crystal  space group  functional  result
SnSrTe$_{2}$  P4/mmm, No. 123  DFT-r2SCAN  mass per unit volume 5.44 g cm⁻³; energy above the lowest-energy combination of other phases 30 meV per atom; E$_{coh}$ 3.52 eV atom⁻¹
MgSnO$_{4}$H$_{2}$  P4$_{2}$/m, No. 84  DFT-r2SCAN  calculated energy band gap 3.45 eV